Calculated properties

According to ωB97M-V//r²SCAN+rVV10, Mo(NMe2)4 adsorbed on amorphous Al2O3 with 7.2 OH per nm² (coverage 0.90 per nm², intact) (remark: not checked against measurements; one small patch, and a learned potential made the glass; the surface is metastable, as it has a lower form; at best metastable, as a reacted form is lower in r2SCAN+rVV10) has an adsorption energy (negative if bound) of -1.66 eV.
According to r²SCAN-D4//ωB97X-D3(BJ), the gas-phase dissociative electron attachment e⁻ + V(CF3)Cl3 → V(CF3)Cl2 + Cl⁻ (remark: not checked against measurements) has a thermochemical threshold energy at 0 K of 0.12 eV.
At the r²SCAN ΔSCF on r²SCAN+rVV10 geometries level, a Hf atom (in HfI3; bonded to 3 I, and to 3 Ir of the surface) of reacted HfI4 (split into HfI3 (on Ir) and I (on Ir)) on bare Ir(111) (coverage 0.98 per nm²) (remark: not checked against measurements; other products may be lower; less sure for a transition metal in a compound) shows a core-level Hf 4f7/2 binding-energy shift (relative to Hf bonded to 4 I in gaseous HfI4, after adding the adsorbate-free surface's work function) of -2.33 eV, an initial-state part of the Hf 4f7/2 shift (relative to Hf bonded to 4 I in gaseous HfI4, after adding the adsorbate-free surface's work function) of -0.11 eV and a final-state (screening) part of the Hf 4f7/2 shift (relative to Hf bonded to 4 I in gaseous HfI4, after adding the adsorbate-free surface's work function) of -2.22 eV.
According to ωB97X-D3(BJ), gaseous InMe(SMe)⁻ (singlet, anion of: (methanethiolato)(methyl)indium) has a zero-point energy of 1.964 eV.
At the r²SCAN+rVV10 level, MoCl5 adsorbed on a full inhibitor layer of 1-hexyne (bound by BuCCH → C6H9* + ½ H2; 5.9 per nm²) on clean Mo(110) (cell footprint 1.54 nm²) (remark: the adsorbed precursor is ionized, so this holds only at about one per cell) shows a shortest distance from the molecule's Mo to an inhibitor's H of 3.18 Å, a height of the precursor's Mo above the undisturbed layer's top heavy atom of 2.8 Å and a net Bader charge of the adsorbed molecule of -0.51 e.
At the DLPNO-CCSD(T)/CBS//B3LYP-D4 plus ωB97M-V/SMD solvation level, HF-mediated Si–O bond hydrolysis in Si(OH)2F–OSiH3 (SiO2 cluster model) in water (3 added explicit waters, c(etchant) = 1 mol/L, along the associative path) (remark: this method missed its lab check) shows a Gibbs energy barrier at 25 °C (largest rise from the reactants or any minimum reached first) of 76.5 kJ/mol and a log10 of the Eyring rate per bond in s⁻¹ (25 °C, 1 mol/L of etchant) of -0.6.
At the GGA-PBEsol level, the Al adatom on Al/Ti-terminated L10 TiAl(110) (ideal cut) (remark: not checked against measurements) shows an effective formation energy (against the bulk, stoichiometric crystal at 300 °C) of 1.07 eV.
At the r²SCAN+rVV10 level, H2O adsorbed at the bare (001) face of monoclinic WO3 (intact molecule, surface coverage 0.92 nm^-2) shows an adsorption energy (negative if bound) of -1.24 eV.
At the r²SCAN ΔSCF on r²SCAN+rVV10 geometries level, a Ge atom (in C6H20GeHfN3O3; bonded to 3 O, and to O of the surface) of the adsorbed product of the step Ge-O-H* + Hf(NMe2)4 → Ge-O-Hf(NMe2)3* + HNMe2 (earlier: GeCl4 binds at O-H and loses Cl as HCl, then H2O replaces the grafted group's Cl with OH, releasing HCl (three times)) on α-cristobalite SiO2(101) with 4.9 Q³ silanols/nm² (coverage 0.61 × 10¹⁴ cm⁻²) (remark: not checked against measurements; a 3p hole stands in for the 3d one; the product may have lower forms) shows a core-level Ge 3d5/2 binding-energy shift (relative to Ge bonded to 4 Cl in gaseous GeCl4) of -2.15 eV, an initial-state part of the Ge 3d5/2 shift (relative to Ge bonded to 4 Cl in gaseous GeCl4) of -1.75 eV and a final-state (screening) part of the Ge 3d5/2 shift (relative to Ge bonded to 4 Cl in gaseous GeCl4) of -0.40 eV.
At the r²SCAN level, S substituting for Ni at the coincidence interface of Pnma NiSi(010) with Ta-terminated WC-type TaN(0001) (substituting for Ni 0.5 Å from the interface plane, one solute atom per 1.42 nm², matched at 5:19 surface cells, rotated by 7.4°, TaN strained by 3.5% and -3%) (remark: not checked against measurements; an idealized interface, with no sites tried inside the TaN; the solute relaxes over 1 Å off that site) shows a segregation energy from a substitutional site in bulk NiSi (negative if bound) of -2.22 eV.
According to r²SCAN+rVV10, monoclinic (P21/c) Hf0.5Zr0.5O2 with Zn on 9.38% of the cation sites and compensating vacancies on 4.69% of the O sites (stress-free, one quasi-random Zr15Hf14Zn3O61 cell) has an effective coordination number of O of 3.4 and a mean bond length of O of 2.120 Å.
According to RPBE//rev-vdW-DF2, the decomposition of adsorbed BHN(C(CH3)(NCH(CH3)2))(CH(CH3)2) to adsorbed BN(C(CH3)(NCH(CH3)2))(CH(CH3)2) and adsorbed H on Cu(111) has an activation barrier from the adsorbed reactant of 0.29 eV.
At the HSE level, substitutional Ir on the Si site in α-silicon nitride (Wyckoff position 6c, coordinated by 4 N at an average distance of 1.74 Å) (remark: spin-orbit coupling matters here, and is left out; less sure for a partly filled d or f shell; a charge may not be stable; the host's gap may be too narrow) shows a transition level above valence band (-1/-2) of 4.29 eV, a transition level below conduction band (-1/-2) of 1.84 eV, a transition level above valence band (-2/-3) of 4.50 eV and a transition level below conduction band (-2/-3) of 1.63 eV.
According to GGA-PBEsol, HfO2 with the monoclinic P21/c structure and dual cation substitution by In (6.25%) and Nb (6.25%) (stress-free, Hf28In2Nb2O64 SQS supercell, one configuration) (remark: not checked against measurements) has a shortest edge of the pseudocubic cell of 5.095 Å, a middle edge of the pseudocubic cell of 5.173 Å and a longest edge of the pseudocubic cell of 5.272 Å.
At the HSE06 on r²SCAN+rVV10 geometries level, tetragonal (P42/nmc) Hf0.5Zr0.5O2 (clamped to the polar phase's (101) plane at 0% biaxial strain, in its own lowest orientation, one quasi-random Hf16Zr16O64 cell) (remark: not checked against measurements) shows a calculated band gap of 5.96 eV.
At the r²SCAN-D4/SMD//B3LYP-D4 with 12 explicit outer waters level, [Pb(H2O)6]²⁺ + CH2N5⁻ = [Pb(CH2N5)(H2O)4]⁺ + 2 H2O (aqueous) (ligand, in any protonation state: 5-aminotetrazolate) (remark: the same calculation in ωB97M-V/SMD missed its lab check; the method's mean absolute error on like measurements is 1.9 log units) shows a log10 of the binding constant at 25 °C of 2.5.
According to r²SCAN, heavily nitrogen-doped germanium (Fd-3m, 3.12% of sites substituted, 1.4×10²¹ cm⁻³) (periodically repeated neutral dopants, lattice constants fixed at the undoped r2SCAN values) (remark: not checked against measurements) has a calculated change in the band gap from the dopants' lattice strain alone of 0.097 eV.
According to r²SCAN+rVV10//rev-vdW-DF2, the surface reaction SiI2N(CH3)2_ads → N(CH3)2_ads + SiI2_ads on C54 TiSi2(111), Si termination (remark: not checked against measurements) has a reaction energy (each species adsorbed separately) of 0.21 eV.
At the RPBE on rescaled r²SCAN geometries level, a freestanding (001) thin film (t = 0.4 nm) of dimolybdenum nitride in I4_1/amd (6 atomic layers, 300 K, current along the more conductive in-plane <100> axis) (remark: not checked against measurements) shows a ballistic conductance per width of 4.81 G₀/nm, a ballistic conductance per cross-sectional area of 0.933 ×10¹⁵ S/m², a ratio to the bulk's ballistic conductance per area of 1.01 and a ratio to the bulk's conductivity (at the same constant relaxation time) of 1.40.
According to r²SCAN+rVV10, Gd-doped tetragonal (P42/nmc) Hf0.5Zr0.5O2 with Gd on 6.25% of cation sites and compensating vacancies on 1.56% of O sites (+1% biaxial strain relative to the polar phase's (111) plane, lowest-energy orientation for this phase, one Hf15Zr15Gd2O63 SQS cell) (remark: the tetragonal cell is distorted, and is tetragonal only on average) has a mean Bader charge of Gd of 2.22 e, a mean Bader charge of Hf of 2.72 e, a mean Bader charge of Zr of 2.70 e and a mean Bader charge of O of -1.36 e.
According to ωB97X-D3(BJ), gaseous imidazole⁺ (doublet, cation of: imidazole) has a least positive Hirshfeld charge on one CH group of 0.27 e, a most positive Hirshfeld charge on one CH group of 0.35 e, a Hirshfeld charge on the NH group of 0.21 e, a Hirshfeld charge on the N atom that bears no H of -0.14 e, a lowest Hirshfeld spin population on one CH group of 0.29 and a highest Hirshfeld spin population on one CH group of 0.37.
At the HSE level, F on N's site next to a vacancy of Ga in wurtzite GaN in P63mc (charge 0, spin 1/2, about C1 symmetry) shows a net spin on all the F atoms of 0.00 electrons, a net spin on all the Ga atoms of -0.01 electrons and a net spin on all the N atoms of 1.01 electrons.
At the PBEsol (partly with r²SCAN force constants) + T-matrix and Boltzmann transport level, a Ni interstitial defect in ZB gallium arsenide (with 1 × 10²⁰ cm⁻³ of charge-neutral defects) (remark: the same calculation in r2SCAN missed its lab check; rough, as an atom is too loosely held to be harmonic) shows a mean phonon-defect scattering rate from the force-constant change alone (0.5 THz) of 0.015 ns⁻¹, a mean phonon-defect scattering rate from the force-constant change alone (1 THz) of 0.41 ns⁻¹, a mean phonon-defect scattering rate from the force-constant change alone (1.5 THz) of 17 ns⁻¹, a mean phonon-defect scattering rate from the force-constant change alone (2 THz) of 56 ns⁻¹, a mean phonon-defect scattering rate from the force-constant change alone (3 THz) of 52 ns⁻¹ and a mean phonon-defect scattering rate from the force-constant change alone (4 THz) of 59 ns⁻¹.
According to ωB97X-D3(BJ), the gas-phase protolysis RuOF4 + N2H4 → RuO(NH2NH)F3 + HF has a Ru-N distance (new bond in the first product) of 1.85 Å, a Ru-N Mayer bond order (new bond in the first product) of 1.26, a Hirshfeld charge on the Ru in the first product of 0.88 e, a H-F distance (new bond in the second product) of 0.93 Å and a H-F Mayer bond order (new bond in the second product) of 0.97.